[HSE06, as a correction to r²SCAN+rVV10] SrAl2O4 in P21, (001) surface (remark: from the mean of two faces 1.4 eV apart; about 0.7 eV more on a face of like energy): HSE06 ionization potential = 7.32 eV, hybrid-functional (HSE06) electron affinity at the most stable facet = 1.30 eV
[HSE06, as a correction to r²SCAN+rVV10] Ga4HgAs4Se (510) surface in Cm, monoclinic: HSE06 ionization potential = 5.37 eV, hybrid-functional (HSE06) electron affinity at the most stable facet = 4.16 eV
[HSE06, as a correction to r²SCAN+rVV10] CdAlSbTe in Pmn21, (010) surface: HSE06 ionization potential = 5.14 eV, hybrid-functional (HSE06) electron affinity at the most stable facet = 3.09 eV
[HSE06, as a correction to r²SCAN+rVV10] NdRbTe4 (001) surface in P4/nbm, tetragonal, atoms: as cut (remark: 4f levels left out): HSE06 ionization potential = 1.07 eV, EA (HSE06) = 0.28 eV
[HSE06, as a correction to r²SCAN+rVV10] PdZnF6 (01-12) surface in R-3, rhombohedral: HSE06 ionization potential = 11.01 eV, EA (HSE06) = 7.08 eV
[HSE06, as a correction to r²SCAN+rVV10] Sn4(CO3)I6·H2O (001) surface in P2_1/m, monoclinic: HSE06 ionization potential = 5.39 eV, EA (HSE06) = 2.70 eV
[HSE06, as a correction to r²SCAN+rVV10] BaYCuS3 in Cmcm, (130) surface: HSE06 ionization potential = 4.58 eV, hybrid-functional (HSE06) electron affinity at the most stable facet = 2.49 eV
[HSE06, as a correction to r²SCAN+rVV10] Cs2GeI4 (001) surface in I4/mmm, tetragonal (remark: the crystal distorts in a learned potential): HSE06 ionization potential = 4.25 eV, hybrid-functional (HSE06) electron affinity at the most stable facet = 3.03 eV
[HSE06, as a correction to r²SCAN+rVV10] Al2HgSe2 (0001) surface in R-3m, rhombohedral (remark: from the mean of two faces 0.3 eV apart): HSE06 ionization potential = 5.89 eV, hybrid-functional (HSE06) electron affinity at the most stable facet = 4.08 eV
[HSE06, as a correction to r²SCAN] AlY3O6 (110) surface in Cmc2_1, orthorhombic, against: Si: HSE06 ionization potential = 6.14 eV, EA (HSE06) = 0.06 eV
[HSE06, as a correction to r²SCAN+rVV10] MgB2C2 (010) surface in Pnnm, orthorhombic: HSE06 ionization potential = 2.42 eV, EA (HSE06) = 0.22 eV
[HSE06, as a correction to r²SCAN+rVV10] Ag2CdSiSe3S in Cm, (001) surface: HSE06 ionization potential = 5.40 eV, hybrid-functional (HSE06) electron affinity at the most stable facet = 3.80 eV
[HSE06, as a correction to r²SCAN+rVV10] PbBa3Br4F4 (110) surface in P4mm, tetragonal (remark: a learned potential puts a cut that couldn't be used 0.26 J/m² lower; the crystal distorts in a learned potential): HSE06 ionization potential = 7.16 eV, hybrid-functional (HSE06) electron affinity at the most stable facet = 2.20 eV
[HSE06, as a correction to r²SCAN+rVV10] zinc-blende cadmium monosulfide (110) surface in F-43m, cubic: HSE06 ionization potential = 6.66 eV, EA (HSE06) = 4.52 eV [experiment: CdS (P63mc): electron affinity = 4.5 eV (n-type); CdS (phase not stated): ionisation energy = 6.7 eV (single crystal, (110) face, 1x1 surface)]
[HSE06, as a correction to r²SCAN+rVV10] sodium ferrate(IV) in P-1, triclinic, (112) facet (remark: about 1.1 eV less on a face of like energy): HSE06 ionization potential = 5.09 eV, hybrid-functional (HSE06) electron affinity at the most stable facet = 2.58 eV
[HSE06, as a correction to r²SCAN+rVV10] M'-type gadolinium orthotantalate (010) surface: HSE06 ionization potential = 8.53 eV, hybrid-functional (HSE06) electron affinity at the most stable facet = 2.86 eV